{"formula": "aqueous-phase attack of the H2F3⁻ ion that cleaves the Si–N bond of SiF3-NHSiH3 (a cluster representing silicon nitride)", "case": "explicit solvation by 3 further H2O, 1 mol dm⁻³ etchant, by an associative mechanism", "xc": "ωB97M-V/SMD//B3LYP-D4", "remark": "this method missed its lab check", "Gibbs energy of the third reaction intermediate (adduct) minus the summed Gibbs energies of the individual reactants at 25 °C [kJ mol⁻¹]": -65.1, "ΔG‡ of TS4 (H transfer) measured from the separated reactants at 25 °C [kJ mol⁻¹]": -47.1, "relative Gibbs energy of intermediate 4 (adduct, 25 °C, separated reactants taken as zero) [kJ mol⁻¹]": -53.9, "G(TS5, Si–N cleavage) − G(separated reactants) at 25 °C [kJ mol⁻¹]": -27.0, "ΔG of the product complex vs. separated reactants (25 °C) [kJ mol⁻¹]": -61.5}
{"formula": "HF-mediated Si–O cleavage of SiF3-OGe(OH)3 in water (cluster model for the oxide of SiGe)", "case": "explicit solvation by 3 further H2O, 1 mol dm⁻³ etchant, by an associative mechanism", "xc": "ωB97M-V/SMD//B3LYP-D4", "remark": "this method missed its lab check", "Gibbs energy of the third reaction intermediate (adduct) minus the summed Gibbs energies of the individual reactants at 25 °C [kJ mol⁻¹]": -4.8, "relative Gibbs energy of intermediate 4 (adduct, 25 °C, separated reactants taken as zero) [kJ mol⁻¹]": 14.8, "G(TS5, Si–O cleavage) − G(separated reactants) at 25 °C [kJ mol⁻¹]": 20.0, "ΔG of the product complex vs. separated reactants (25 °C) [kJ mol⁻¹]": 2.0}
{"formula": "the aqueous cleavage of the Si-N bond of Si(NH2)3-N(CH3)SiH3 (a cluster model of SiCN) by H3PO4", "case": "3 further explicit waters, etchant at 1 mol/L, associative path", "xc": "r2SCAN-D4/SMD//B3LYP-D4", "remark": "this method missed its lab check", "Gibbs energy of the third reaction intermediate (adduct) minus the summed Gibbs energies of the individual reactants at 25 °C [kJ mol⁻¹]": -61.3, "ΔG(isolated reactants → Si–N cleavage TS4) at 25 °C [kJ mol⁻¹]": -41.8, "ΔG of the product complex vs. separated reactants (25 °C) [kJ mol⁻¹]": -67.5}
{"formula": "Si-O bond-breaking step in wet etching of SiO2 (modeled by the SiF3-OSi(OSiH3)3 cluster) by liquid water", "case": "associative mechanism, in pure water, 3 extra water molecules treated explicitly", "xc": "ωB97M-V/SMD//B3LYP-D4", "remark": "this method missed its lab check", "Gibbs energy of the third reaction intermediate (adduct) minus the summed Gibbs energies of the individual reactants at 25 °C [kJ mol⁻¹]": 16.0, "ΔG(isolated reactants → Si–O cleavage TS4) at 25 °C [kJ mol⁻¹]": 28.6, "ΔG of the product complex vs. separated reactants (25 °C) [kJ mol⁻¹]": 25.2}
{"formula": "aqueous cleavage of the Si-O bond of Si(OH)2-O in the ring Si(OH)2O(SiH2O)4 (a cluster model of SiO2) by HF with H3O⁺", "case": "associative route in 1 M pre-associated etchant with 3 extra explicit solvent waters", "xc": "ωB97M-V/C-PCM//B3LYP-D4", "remark": "this method missed its lab check", "Gibbs energy of the third reaction intermediate (adduct) minus the summed Gibbs energies of the individual reactants at 25 °C [kJ mol⁻¹]": 34.9, "ΔG(isolated reactants → Si–O cleavage TS4) at 25 °C [kJ mol⁻¹]": 54.6, "ΔG of the product complex vs. separated reactants (25 °C) [kJ mol⁻¹]": 10.2}
{"formula": "Si–Si bond scission by HF2⁻ in water for the silicon model cluster SiHF2–SiH3", "case": "explicit solvation by 3 further H2O, 1 mol dm⁻³ etchant, by an associative mechanism", "xc": "ωB97M-V/C-PCM//B3LYP-D4", "remark": "this method missed its lab check", "Gibbs energy at 25 °C of the third reaction intermediate (bond broken, new group bonded to the center) minus that of the separated reactants [kJ mol⁻¹]": 31.0, "ΔG of the product complex vs. separated reactants (25 °C) [kJ mol⁻¹]": -144.1}
{"formula": "Si–N bond cleavage by HF together with H3O⁺ in the silicon nitride cluster model Si(NH2)F2-N(SiH3)2 in aqueous solution", "case": "associative route in 1 M pre-associated etchant with 3 extra explicit solvent waters", "xc": "ωB97M-V/SMD//B3LYP-D4", "remark": "this method missed its lab check", "Gibbs energy of the third reaction intermediate (adduct) minus the summed Gibbs energies of the individual reactants at 25 °C [kJ mol⁻¹]": -87.2, "ΔG‡ of TS4 (H transfer) measured from the separated reactants at 25 °C [kJ mol⁻¹]": -68.2, "relative Gibbs energy of intermediate 4 (adduct, 25 °C, separated reactants taken as zero) [kJ mol⁻¹]": -77.8, "G(TS5, Si–N cleavage) − G(separated reactants) at 25 °C [kJ mol⁻¹]": -53.3, "ΔG of the product complex vs. separated reactants (25 °C) [kJ mol⁻¹]": -78.8}
{"formula": "the aqueous cleavage of the Si-N bond of Si(NHSiH3)F2-NHSiH3 (a cluster model of silicon nitride) by HF2⁻", "case": "3 further explicit waters, etchant at 1 mol/L, associative path", "xc": "ωB97M-V/SMD//B3LYP-D4", "remark": "this method missed its lab check", "Gibbs energy of the third reaction intermediate (adduct) minus the summed Gibbs energies of the individual reactants at 25 °C [kJ mol⁻¹]": -34.1, "relative Gibbs energy of intermediate 4 (adduct, 25 °C, separated reactants taken as zero) [kJ mol⁻¹]": -36.9, "ΔG(isolated reactants → Si–N cleavage TS4) at 25 °C [kJ mol⁻¹]": -25.5, "ΔG of the product complex vs. separated reactants (25 °C) [kJ mol⁻¹]": -71.0}
{"formula": "aqueous cleavage of the Si-N bond of SiH2(NH2)-NHSiH3 (a cluster model of hydrogen-rich nitride or polysilazane) by F⁻", "case": "explicit solvation by 3 further H2O, 1 mol dm⁻³ etchant, by an associative mechanism", "xc": "PBE0-D3(BJ)/SMD//B3LYP-D4", "remark": "this method missed its lab check", "Gibbs energy of the third reaction intermediate (adduct) minus the summed Gibbs energies of the individual reactants at 25 °C [kJ mol⁻¹]": 32.5, "ΔG‡ of TS4 (H transfer) measured from the separated reactants at 25 °C [kJ mol⁻¹]": 47.7, "relative Gibbs energy of intermediate 4 (adduct, 25 °C, separated reactants taken as zero) [kJ mol⁻¹]": 43.1, "G(TS5, Si–N cleavage) − G(separated reactants) at 25 °C [kJ mol⁻¹]": 45.6, "ΔG of the product complex vs. separated reactants (25 °C) [kJ mol⁻¹]": -0.9}
{"formula": "aqueous Ti(OH)3-OTi(OH)3 + HF2⁻ reaction (Ti–O cleavage, TiO2 cluster model)", "case": "microsolvated by 3 extra waters, 1 mol/L etchant, metal binds the entering ligand first", "xc": "PBE0-D3(BJ)/SMD//B3LYP-D4", "remark": "this method missed its lab check; includes the metal's uptake of water; the metal may hold too few waters; forms with a further bridge, which can be much lower, were left out", "ΔG(separated reactants → Int3, 25 °C) with the bond unbroken and a new metal-bound group other than H₂O [kJ mol⁻¹]": -21.1, "ΔG(isolated reactants → Ti–O cleavage TS4) at 25 °C [kJ mol⁻¹]": -1.1, "ΔG of the product complex vs. separated reactants (25 °C) [kJ mol⁻¹]": -22.9}
{"formula": "hydrolytic cleavage of the silicon–nitrogen bond of the SiCN model compound Si(NH2)3-N(CH3)SiH3 by H3O⁺ in aqueous acid", "case": "explicit solvation by 3 further H2O, 1 mol dm⁻³ etchant, by an associative mechanism", "xc": "LC-ωPBE-D3(BJ)/SMD//B3LYP-D4", "remark": "this method missed its lab check", "Gibbs energy of the third reaction intermediate (adduct) minus the summed Gibbs energies of the individual reactants at 25 °C [kJ mol⁻¹]": -80.2, "Gibbs energy of the fourth transition state relative to the separated reactants (Si-O forms and 2 H transfers, 25 °C) [kJ/mol]": -15.9, "relative Gibbs energy of intermediate 4 (adduct, 25 °C, separated reactants taken as zero) [kJ mol⁻¹]": -94.5, "Gibbs free energy of the fifth intermediate (adduct) relative to the separated reactants at 25 °C [kJ mol⁻¹]": -66.1, "Gibbs energy of the sixth transition state relative to the separated reactants (H transfer, 25 °C) [kJ/mol]": -63.9, "ΔG(isolated reactants → adduct IM6) at 25 °C [kJ mol⁻¹]": -69.1}
{"formula": "rupture of the Si–N bond of Si(NH2)3-NHSiH3 (a molecular model of silicon nitride) by a water molecule aided by the H2PO4⁻ anion under aqueous conditions", "case": "explicit solvation by 3 further H2O, 1 mol dm⁻³ etchant, by an associative mechanism", "xc": "r2SCAN-D4/SMD//B3LYP-D4", "remark": "this method missed its lab check", "Gibbs energy of the third reaction intermediate (adduct) minus the summed Gibbs energies of the individual reactants at 25 °C [kJ mol⁻¹]": -24.6, "ΔG(isolated reactants → Si–N cleavage TS4) at 25 °C [kJ mol⁻¹]": -12.3, "ΔG of the product complex vs. separated reactants (25 °C) [kJ mol⁻¹]": -31.0}
{"formula": "the aqueous cleavage of the Si-N bond of Si(NH2)2F-NHSiH3 (a cluster model of silicon nitride) by F⁻", "case": "2 further explicit waters, etchant at 1 mol/L, associative path", "xc": "r2SCAN-D4/SMD//B3LYP-D4", "remark": "this method missed its lab check", "Gibbs energy of the third reaction intermediate (adduct) minus the summed Gibbs energies of the individual reactants at 25 °C [kJ mol⁻¹]": 7.7, "relative Gibbs energy of intermediate 4 (adduct, 25 °C, separated reactants taken as zero) [kJ mol⁻¹]": 42.9, "Gibbs energy of the fifth transition state relative to the separated reactants (Si-N breaks and H transfer, 25 °C) [kJ/mol]": 43.8, "ΔG of the product complex vs. separated reactants (25 °C) [kJ mol⁻¹]": -30.1}
{"formula": "aqueous cleavage of the Hf-O bond of Hf(OH)3-OZr(OH)3 (a cluster model of doped or mixed HfO2) by H3PO4", "case": "microsolvated by 3 extra waters, 1 mol/L etchant, metal binds the entering ligand first", "xc": "ωB97M-V/C-PCM//B3LYP-D4", "remark": "this method missed its lab check; includes the metal's uptake of water; the metal may hold too few waters; forms with a further bridge, which can be much lower, were left out", "ΔG(separated reactants → Int3, 25 °C) with the bond unbroken and a new metal-bound group other than H₂O [kJ mol⁻¹]": -181.7, "Gibbs energy of the fourth intermediate relative to the separated reactants (with the bond whole and a new group other than water on the metal, 25 °C) [kJ/mol]": -130.1, "ΔG of the product complex vs. separated reactants (25 °C) [kJ mol⁻¹]": -49.6}
{"formula": "HF2⁻-mediated Ga–O bond cleavage in the Ga(OH)2(H2O)-OSi(OH)3 cluster model of gallium silicate in aqueous solution", "case": "microsolvated by 3 extra waters, 1 mol/L etchant, metal binds the entering ligand first", "xc": "PBE0-D3(BJ)/SMD//B3LYP-D4", "remark": "this method missed its lab check; includes the metal's uptake of water; the metal may hold too few waters; forms with a further bridge, which can be much lower, were left out", "ΔG(separated reactants → Int3, 25 °C) with the bond unbroken and a new metal-bound group other than H₂O [kJ mol⁻¹]": -28.6, "ΔG(isolated reactants → Ga–O cleavage TS4) at 25 °C [kJ mol⁻¹]": -26.2, "ΔG of the product complex vs. separated reactants (25 °C) [kJ mol⁻¹]": -34.9}
{"formula": "Si–O bond rupture by aqueous OH⁻ attack on borosilicate glass modeled as the SiF3–OB(OH)3⁻ cluster", "case": "explicit solvation by 3 further H2O, 1 mol dm⁻³ etchant, by an associative mechanism", "xc": "PBE0-D3(BJ)/SMD//B3LYP-D4", "remark": "this method missed its lab check; continuum solvation is poor at so high a charge", "Gibbs energy of the third reaction intermediate (adduct) minus the summed Gibbs energies of the individual reactants at 25 °C [kJ mol⁻¹]": -10.9, "ΔG(isolated reactants → Si–O cleavage TS4) at 25 °C [kJ mol⁻¹]": 3.4, "ΔG of the product complex vs. separated reactants (25 °C) [kJ mol⁻¹]": -40.8}
{"formula": "the aqueous cleavage of the Si-N bond of Si(NH2)2F-NHSiH3 (a cluster model of silicon nitride) by HF2⁻", "case": "4 further explicit waters, etchant at 1 mol/L, associative path", "xc": "ωB97M-V/SMD//B3LYP-D4", "remark": "this method missed its lab check", "Gibbs energy of the third reaction intermediate (adduct) minus the summed Gibbs energies of the individual reactants at 25 °C [kJ mol⁻¹]": -11.6, "ΔG‡ of TS4 (H transfer) measured from the separated reactants at 25 °C [kJ mol⁻¹]": 2.7, "relative Gibbs energy of intermediate 4 (adduct, 25 °C, separated reactants taken as zero) [kJ mol⁻¹]": -2.1, "relative Gibbs energy of TS5 (H transfer, 25 °C, separated reactants = 0) [kJ mol⁻¹]": 15.7, "Gibbs free energy of the fifth intermediate (adduct) relative to the separated reactants at 25 °C [kJ mol⁻¹]": 9.0, "Gibbs energy ΔG of transition state 6 (silicon–nitrogen bond cleavage) at 25 °C referenced to the reactants at infinite separation [kJ mol⁻¹]": 11.8}
{"formula": "aqueous GeCl3-OGeH3 + OH⁻ reaction (Ge–O cleavage, GeO2 cluster model)", "case": "explicit solvation by 3 further H2O, 1 mol dm⁻³ etchant, by an associative mechanism", "xc": "ωB97M-V/C-PCM//B3LYP-D4", "remark": "this method missed its lab check", "Gibbs energy of the third reaction intermediate (adduct) minus the summed Gibbs energies of the individual reactants at 25 °C [kJ mol⁻¹]": -78.5, "ΔG(isolated reactants → Ge–O cleavage TS4) at 25 °C [kJ mol⁻¹]": -59.4, "ΔG of the product complex vs. separated reactants (25 °C) [kJ mol⁻¹]": -76.4}
{"formula": "bond-cleaving attack of water, assisted by F⁻, on the Si–N bond of the Si3N4 cluster model SiF3-NHSiH3 in the aqueous phase", "case": "explicit solvation by 3 further H2O, 1 mol dm⁻³ etchant, by an associative mechanism", "xc": "ωB97M-V/C-PCM//B3LYP-D4", "remark": "this method missed its lab check", "Gibbs energy of the third reaction intermediate (adduct) minus the summed Gibbs energies of the individual reactants at 25 °C [kJ mol⁻¹]": -58.9, "ΔG(isolated reactants → Si–F cleavage TS4) at 25 °C [kJ mol⁻¹]": 14.1, "relative Gibbs energy of intermediate 4 (adduct, 25 °C, separated reactants taken as zero) [kJ mol⁻¹]": -21.4, "Gibbs energy of the fifth transition state relative to the separated reactants (Si-O forms, 25 °C) [kJ/mol]": 5.2, "Gibbs free energy of the fifth intermediate (adduct) relative to the separated reactants at 25 °C [kJ mol⁻¹]": -25.0, "Gibbs energy of the sixth transition state relative to the separated reactants (Si-N breaks and H transfer, 25 °C) [kJ/mol]": -13.9}
{"formula": "aqueous-phase attack of the H2F3⁻ ion that cleaves the Si–N bond of SiF3-N(SiH3)2 (a cluster representing silicon nitride)", "case": "explicit solvation by 3 further H2O, 1 mol dm⁻³ etchant, by an associative mechanism", "xc": "r2SCAN-D4/SMD//B3LYP-D4", "remark": "this method missed its lab check", "Gibbs energy of the third reaction intermediate (adduct) minus the summed Gibbs energies of the individual reactants at 25 °C [kJ mol⁻¹]": -68.6, "ΔG of the product complex vs. separated reactants (25 °C) [kJ mol⁻¹]": -78.9}
{"formula": "aqueous cleavage of the Si-N bond of Si(NH2)3-N(SiH3)2 (a cluster model of silicon nitride) by water (helped by NH4⁺)", "case": "explicit solvation by 3 further H2O, 1 mol dm⁻³ etchant, by an associative mechanism", "xc": "ωB97M-V/C-PCM//B3LYP-D4", "remark": "this method missed its lab check", "Gibbs energy of the third reaction intermediate (adduct) minus the summed Gibbs energies of the individual reactants at 25 °C [kJ mol⁻¹]": 17.9, "ΔG‡ of TS4 measured from the separated reactants at 25 °C (step with 2 H transfers) [kJ mol⁻¹]": 30.4, "relative Gibbs energy of intermediate 4 (adduct, 25 °C, separated reactants taken as zero) [kJ mol⁻¹]": -46.3, "Gibbs free energy of the fifth intermediate (adduct) relative to the separated reactants at 25 °C [kJ mol⁻¹]": 36.5, "Gibbs energy of the sixth transition state relative to the separated reactants (H transfer, 25 °C) [kJ/mol]": 39.3, "ΔG(isolated reactants → adduct IM6) at 25 °C [kJ mol⁻¹]": 24.7}
{"formula": "aqueous reaction of HF2⁻ with [In(OH)3-OSi(OH)3]⁻ (a cluster representing a silicate of In) that breaks the In–O bond", "case": "microsolvated by 3 extra waters, 1 mol/L etchant, metal binds the entering ligand first", "xc": "r2SCAN-D4/SMD//B3LYP-D4", "remark": "this method missed its lab check; continuum solvation is poor at so high a charge; includes the metal's uptake of water; the metal may hold too few waters; forms with a further bridge, which can be much lower, were left out", "ΔG(separated reactants → Int3, 25 °C) with the bond unbroken and a new metal-bound group other than H₂O [kJ mol⁻¹]": -27.6, "ΔG(isolated reactants → In–O cleavage TS4) at 25 °C [kJ mol⁻¹]": -18.2, "ΔG of the product complex vs. separated reactants (25 °C) [kJ mol⁻¹]": -34.9}
{"formula": "HF-facilitated water attack on cluster-modeled SiO2 (Si(OH)F2-OSiH3) with Si-O bond rupture in an aqueous medium", "case": "explicit solvation by 3 further H2O, 1 mol dm⁻³ etchant, by an associative mechanism", "xc": "ωB97M-V/C-PCM//B3LYP-D4", "remark": "this method missed its lab check", "Gibbs energy of the third reaction intermediate (adduct) minus the summed Gibbs energies of the individual reactants at 25 °C [kJ mol⁻¹]": 54.4, "ΔG(isolated reactants → Si–O cleavage TS4) at 25 °C [kJ mol⁻¹]": 57.2, "ΔG of the product complex vs. separated reactants (25 °C) [kJ mol⁻¹]": 45.7}
{"formula": "Si–N bond rupture upon HF attack on the silicon nitride model compound Si(NH2)3-N(SiH3)2 in aqueous media", "case": "explicit solvation by 3 further H2O, 1 mol dm⁻³ etchant, by an associative mechanism", "xc": "ωB97M-V/C-PCM//B3LYP-D4", "remark": "this method missed its lab check", "Gibbs energy of the third reaction intermediate (adduct) minus the summed Gibbs energies of the individual reactants at 25 °C [kJ mol⁻¹]": -43.6, "ΔG‡ of TS4 measured from the separated reactants at 25 °C (step with 2 H transfers) [kJ mol⁻¹]": 30.9, "relative Gibbs energy of intermediate 4 (adduct, 25 °C, separated reactants taken as zero) [kJ mol⁻¹]": 17.3, "ΔG of the product complex vs. separated reactants (25 °C) [kJ mol⁻¹]": -63.4}
{"formula": "Si–Si bond scission by HF2⁻ in water for the silicon model cluster SiH2(OH)–Si(OH)3", "case": "explicit solvation by 3 further H2O, 1 mol dm⁻³ etchant, by an associative mechanism", "xc": "r2SCAN-D4/SMD//B3LYP-D4", "remark": "this method missed its lab check", "Gibbs energy at 25 °C of the third reaction intermediate (bond broken, new group bonded to the center) minus that of the separated reactants [kJ mol⁻¹]": 58.9, "Gibbs energy of the fourth intermediate relative to the separated reactants (with the bond broken and a new group on the center, 25 °C) [kJ/mol]": 59.5, "free energy ΔG of the fifth activated complex (2 hydrogen transfers) relative to the separate reactants at 25 °C [kJ mol⁻¹]": 45.0, "ΔG of the product complex vs. separated reactants (25 °C) [kJ mol⁻¹]": -143.3}
{"formula": "Si–N bond cleavage by HF together with H3O⁺ in the silicon nitride cluster model Si(NH2)(OH)2-NH2 in aqueous solution", "case": "associative route in 1 M pre-associated etchant with 3 extra explicit solvent waters", "xc": "LC-ωPBE-D3(BJ)/SMD//B3LYP-D4", "remark": "this method missed its lab check", "Gibbs energy of the third reaction intermediate (adduct) minus the summed Gibbs energies of the individual reactants at 25 °C [kJ mol⁻¹]": -101.5, "ΔG(isolated reactants → Si–O cleavage TS4) at 25 °C [kJ mol⁻¹]": -84.9, "relative Gibbs energy of intermediate 4 (adduct, 25 °C, separated reactants taken as zero) [kJ mol⁻¹]": -112.1, "Gibbs energy of the fifth transition state relative to the separated reactants (Si-N breaks and H transfer, 25 °C) [kJ/mol]": -59.0, "ΔG of the product complex vs. separated reactants (25 °C) [kJ mol⁻¹]": -151.2}
{"formula": "Si–N bond rupture upon HF attack on the silicon nitride model compound Si(NH2)3-NHSi(OH)3 in aqueous media", "case": "explicit solvation by 3 further H2O, 1 mol dm⁻³ etchant, by an associative mechanism", "xc": "LC-ωPBE-D3(BJ)/SMD//B3LYP-D4", "remark": "this method missed its lab check", "Gibbs energy of the third reaction intermediate (adduct) minus the summed Gibbs energies of the individual reactants at 25 °C [kJ mol⁻¹]": -16.4, "ΔG(isolated reactants → Si–N cleavage TS4) at 25 °C [kJ mol⁻¹]": -9.7, "ΔG of the product complex vs. separated reactants (25 °C) [kJ mol⁻¹]": -92.3}
{"formula": "aqueous Ge(OH)F2-OGe(OH)3 + HF2⁻ reaction (Ge–O cleavage, GeO2 cluster model)", "case": "explicit solvation by 3 further H2O, 1 mol dm⁻³ etchant, by an associative mechanism", "xc": "ωB97M-V/SMD//B3LYP-D4", "remark": "this method missed its lab check", "Gibbs energy of the third reaction intermediate (adduct) minus the summed Gibbs energies of the individual reactants at 25 °C [kJ mol⁻¹]": -54.5, "ΔG(isolated reactants → Ge–O cleavage TS4) at 25 °C [kJ mol⁻¹]": -33.0, "ΔG of the product complex vs. separated reactants (25 °C) [kJ mol⁻¹]": -60.5}
{"formula": "reaction of HCl with SiF3–OSiH3 (model compound for SiO2) that cleaves the Si–O linkage in aqueous solution", "case": "associative route in 1 M pre-associated etchant with 3 extra explicit solvent waters", "xc": "PBE0-D3(BJ)/SMD//B3LYP-D4", "remark": "this method missed its lab check", "Gibbs energy of the third reaction intermediate (adduct) minus the summed Gibbs energies of the individual reactants at 25 °C [kJ mol⁻¹]": 58.8, "Gibbs free energy of TS4 (Si–O cleavage and H transfer) relative to the separated reactants at 25 °C [kJ mol⁻¹]": 83.8, "ΔG of the product complex vs. separated reactants (25 °C) [kJ mol⁻¹]": 53.9}
{"formula": "the aqueous cleavage of the Si-N bond of Si(NH2)2F-NHSiH3 (a cluster model of silicon nitride) by NH2O⁻", "case": "3 further explicit waters, etchant at 1 mol/L, associative path", "xc": "r2SCAN-D4/SMD//B3LYP-D4", "remark": "this method missed its lab check", "Gibbs energy of the third reaction intermediate (adduct) minus the summed Gibbs energies of the individual reactants at 25 °C [kJ mol⁻¹]": 2.0, "ΔG‡ of TS4 (H transfer) measured from the separated reactants at 25 °C [kJ mol⁻¹]": 20.7, "relative Gibbs energy of intermediate 4 (adduct, 25 °C, separated reactants taken as zero) [kJ mol⁻¹]": 26.9, "ΔG of the product complex vs. separated reactants (25 °C) [kJ mol⁻¹]": -36.8}
{"formula": "Si–N bond rupture upon HF attack on the silicon nitride model compound Si(NH2)2F-NHSiH3 in aqueous media", "case": "explicit solvation by 4 further H2O, 1 mol dm⁻³ etchant, by an associative mechanism", "xc": "PBE0-D3(BJ)/SMD//B3LYP-D4", "remark": "this method missed its lab check", "Gibbs energy of the third reaction intermediate (adduct) minus the summed Gibbs energies of the individual reactants at 25 °C [kJ mol⁻¹]": -69.9, "relative Gibbs energy of intermediate 4 (adduct, 25 °C, separated reactants taken as zero) [kJ mol⁻¹]": -35.5, "Gibbs free energy of the fifth intermediate (adduct) relative to the separated reactants at 25 °C [kJ mol⁻¹]": -39.0, "Gibbs energy ΔG of transition state 6 (silicon–nitrogen bond cleavage) at 25 °C referenced to the reactants at infinite separation [kJ mol⁻¹]": -28.4, "ΔG of the product complex vs. separated reactants (25 °C) [kJ mol⁻¹]": -70.3}
{"formula": "Si-Sn bond-breaking step in wet etching of SiGeSn (modeled by the Si(OH)3-SnH3 cluster) by liquid water", "case": "associative mechanism, in pure water, 3 extra water molecules treated explicitly", "xc": "r2SCAN-D4/SMD//B3LYP-D4", "remark": "this method missed its lab check", "Gibbs energy at 25 °C of the third reaction intermediate (bond broken, new group bonded to the center) minus that of the separated reactants [kJ mol⁻¹]": 31.0, "Gibbs free energy of TS4 (Si–O cleavage and H transfer) relative to the separated reactants at 25 °C [kJ mol⁻¹]": 40.2, "Gibbs energy of the fourth intermediate relative to the separated reactants (with the bond broken and a new group on the center, 25 °C) [kJ/mol]": -7.9, "relative Gibbs energy of TS5 (H transfer, 25 °C, separated reactants = 0) [kJ mol⁻¹]": 3.3, "ΔG of the product complex vs. separated reactants (25 °C) [kJ mol⁻¹]": -78.2}